Computed values

Calculations on Mn2Pd8Zn (C2/m, #12) with r2SCAN yield an energy of formation of -0.37 eV/atom. With r2SCAN, we obtain for HfTiNi2Cu2Al2 (P-4m2, #115) an absorption of a small sphere in water (400 to 700 nm) of 14 μm²/μm³ and an absorption of a small sphere in water (700 to 1350 nm) of 6.1 μm²/μm³. With r2SCAN, we obtain for EuAl2Ge2 (P-3m1, #164) a mean interband ε2 from 800 to 2500 nm of 8.3. Calculations on Y2ZnGa3 (Imm2, #44) with r2SCAN yield an energy of formation of -0.70 eV/atom. With r2SCAN+rVV10, we obtain for C16H19OP (P21, #4) an electrons per atom (filled shells, O 2p) of 5.0 and a band centre from the valence band top (filled shells, O 2p) of -1.40 eV. With r2SCAN+rVV10, we obtain for BiAs2S4 (P1, #1) an electron mass (along [101]) of 0.45 m_e, an electron mass (at 13° from [1−1−1]) of 1.9 m_e and an electron mass (at 16° from the normal to the ac plane) of 2.8 m_e. With r2SCAN, we obtain for Ce5Y3N8 (R-3m, #166) an energy of formation of -1.78 eV/atom. Calculations on LaNi2 (C2/m, #12) with r2SCAN yield an interband ε2 (3 eV) of 15 and an interband ε2 (5 eV) of 6.6. With r2SCAN, we obtain for Sr2Pd3Ga2 (C2/m, #12) a width of hyperbolic range of 0.00 eV and a mean interband ε2 from 800 to 2500 nm of 29. Calculations on Sr3Co2Ni4P6 (Immm, #71) with r2SCAN yield a field gradient Vzz (Co) of -2.88 ×10²¹ V/m², a field gradient's asymmetry (Co) of 0.37, a quadrupole coupling size (Co) of 29.2 MHz, a highest NQR line (Co) of 6.17 MHz, a field gradient Vzz (Ni) of 1.16 ×10²¹ V/m² and a field gradient's asymmetry (Ni) of 0.48. With r2SCAN+rVV10 shifted to the HSE06 gap, we obtain for Ba3Zr2S7 (I4/mmm, #139) a calculated onset above band gap of 0.40 eV, an onset of direct absorption at 10 per μm of 2.49 eV, a direct absorption at 589 nm of 0.81 per μm and an efficiency of an ideal solar cell 0.5 μm thick by direct absorption of 17.4 %. With r2SCAN, we obtain for BaNi12P6 (R-3m, #166) an electrons per atom (filled shells, Ba 5p) of 6.0, a band centre from the Fermi level (filled shells, Ba 5p) of -13.35 eV, an electrons per atom (filled shells, Ni 3d) of 8.9, a band centre from the Fermi level (filled shells, Ni 3d) of -2.45 eV, an electrons per atom (filled shells, P 3p) of 3.9 and a band centre from the Fermi level (filled shells, P 3p) of -5.57 eV. With r2SCAN, we obtain for NaGdO2 (I41/amd, #141) a distance to the next valence band of its spin of 0.00 eV. Calculations on Sc3Ni2Al (Fd-3m, #227) with r2SCAN yield an energy of formation of -0.50 eV/atom. With r2SCAN+rVV10, we obtain for SrHgRe2O8 (C2/m, #12) a calculated least direct gap of 2.84 eV and a calculated band gap with spin-orbit coupling of 2.81 eV. Calculations on Li2PtBr6 (P-31m, #162) with r2SCAN+rVV10 yield a quadrupole coupling size (Br) of 410 MHz and a highest NQR line (Br) of 205 MHz. With r2SCAN, we obtain for Pd8Bi2P (Immm, #71) a nearest neighbours (Pd–P) of 2.26 Å and a nearest neighbours (Pd–Bi) of 2.82 Å. With r2SCAN, we obtain for Pt7Zn (Fm-3m) an electrons per atom (filled shells, Pt 5d) of 9.0, a band centre from the Fermi level (filled shells, Pt 5d) of -3.47 eV, an electrons per atom (filled shells, Zn 3d) of 10 and a band centre from the Fermi level (filled shells, Zn 3d) of -7.34 eV. With r2SCAN, we obtain for LaPtAl4Ge2 (R-3m) an elastic constant (C11) of 179 GPa, an elastic constant (C12) of 55.9 GPa, an elastic constant (C13) of 48.7 GPa, an elastic constant (C33) of 169 GPa, an elastic constant (C44) of 49.2 GPa and an elastic constant (C14) of 13.2 GPa. With HSE06, we obtain for Li3NiOF3 (P4/mmm, #123) a calculated least direct gap of 4.71 eV. With r2SCAN, we obtain for MoGa12 (Im-3m, #229) a shear modulus of 58.3 GPa, a Young's modulus of 142 GPa, a Poisson ratio of 0.22, a density of 6.73 g/cm³, a hydrostatic bulk modulus of 84.7 GPa and a universal anisotropy index of 0.02. Calculations on antiperovskite Mn3PtN (Pm-3m, #221) with r2SCAN yield a reflectance (450 nm) of 49 %, a reflectance (550 nm) of 53 %, a reflectance (633 nm) of 53 % and a reflectance (650 nm) of 52 %. With r2SCAN, we obtain for FeZr4S8 (C2/m) a mean Bader basin volume (Fe) of 11.3 Å³, a mean Bader basin volume (Zr) of 12.6 Å³ and a mean Bader basin volume (S) of 26.0 Å³. Calculations on TaNbMnRu (P4mm, #99) with r2SCAN yield a plasma frequency of 4.05 eV, a rms Fermi velocity of 4.63 ×10⁵ m/s, a resistivity times mean free path of 15.2 ×10⁻¹⁶ Ω m², a lowest plasma frequency of 3.11 eV, a highest plasma frequency of 4.44 eV and a resistivity times mean free path along best axis of 12.7 ×10⁻¹⁶ Ω m².